Computed values

Calculations on positive charge carriers (holes) in NbSe2Br2 in P-1, triclinic with HSE06 with spin–orbit coupling yield a maximum PF/τ at 300 K of 9.5 ×10¹⁰ W/(m K² s), a maximum PF/τ at 600 K of 16 ×10¹⁰ W/(m K² s) and a maximum PF/τ at 900 K of 17 ×10¹⁰ W/(m K² s).
Calculations on electrons in rock-salt AgBr in Fm-3m with r2SCAN with spin–orbit coupling yield a S at carrier concentration 1e+18 cm⁻³ and T = 600 K of -388 uV/K, a S at carrier concentration 1e+19 cm⁻³ and T = 600 K of -199 uV/K and a S at carrier concentration 1e+20 cm⁻³ and T = 600 K of -63 uV/K.
Calculations on spinel ZnCo2O4 (at 600 K) with r2SCAN+U yield a 50% thermal conductivity accumulation frequency of 97 cm^-1 and a 90% thermal conductivity accumulation frequency of 283 cm^-1.
Calculations on YOS in Cmce, orthorhombic (at 600 K) with r²SCAN yield a v_median of heat carriers along the axis of largest κ of 2.8 km s⁻¹ and a median phonon lifetime (heat-carrying modes, κ_max direction) of 1.1 ps.
Calculations on TlTbP2Se6 in P2_1, monoclinic (at 600 K) with r2SCAN+rVV10 yield a 50% thermal conductivity accumulation frequency of 19 cm^-1 and a 90% thermal conductivity accumulation frequency of 55 cm^-1.
With r²SCAN, we obtain for MgGaAlS4 in I-4 (at 300 K) a κ_L,a of 10 W m-1 K-1, a b-axis lattice thermal conductivity of 10 W m-1 K-1 and a κ_L along c of 14 W m-1 K-1.
Calculations on K2BaTa2O7 in I4/mmm, tetragonal (at 300 K) with r²SCAN yield a phonon thermal conductivity of 5.9 W m-1 K-1, a lattice thermal conductivity without isotope scattering of 6.0 W m-1 K-1, a lattice thermal conductivity including grain-boundary scattering (100 nm grains) of 4.5 W m-1 K-1, a thermal diffusivity due to phonons of 2.6 mm²/s, a C_V of 2.30 MJ/(m³ K) and a heat-capacity-weighted mean anharmonic linewidth relative to frequency (%) of 2.0.
Calculations on NiCo3O8 in R-3m, rhombohedral with r2SCAN+U+rVV10 (remark: without LO-TO splitting) yield a highest Γ-point phonon frequency of 651 cm^-1.